Computed values

The point defect Se$_\text{Ru}$ in FeSi-type RuGe (1-in-16 replacement) was studied in r²SCAN0 (remark: doubtful), where its net spin moment of the cell equals 0.250 μB and its largest spin moment on one atom equals 0.243 μB.
The (11-20) face of RbGaPH (P3m1) (7.9 Å slab) was studied in MS1, where its ionization potential equals 3.6 eV.
AuMg$_{3}$N (Pm-3m) was studied in r2SCAN, where its density of states within about 0.4 eV of the Fermi level equals 0.297 states/eV per atom.
The (100) face of Ba$_{4}$Sr$_{3}$Ca$_{2}$ (C2/m) (9.0 Å slab) was studied in HISS+SOC, where its theoretical band gap equals 0.0 eV.
The (010) face of Ti$_{3}$Ir$_{2}$CuGaAl$_{2}$ (Amm2) (18.6 Å slab) was studied in LDA, where its density of states within about 0.2 eV of the Fermi level equals 0.614 states/eV per atom.
Within AM05, a thin (100)-oriented layer of Pd$_{2}$Au$_{6}$Al (with a thickness of about 14 Å, orientation given in the ordered crystal's own axes) is found to have a density of states within about 0.2 eV of the Fermi level of 0.327 states/eV per atom.
Y$_{2}$RhSn (P2$_{1}$/m) was studied in PET-MAD-S 1.6 (machine-learned potential), where its volume equals 25 Å³/atom.
S substituting for I (next to 3 K, 2 Na and 1 Tl) in K2NaTlI4 (P2/m) (1 in 16) was studied in PBE0, where its theoretical widest gap near the Fermi level equals 2.653 eV, its theoretical gap between filled and empty levels equals 1.815 eV, its net spin moment of the cell equals 1 μB and its largest spin moment on one atom equals 0.372 μB.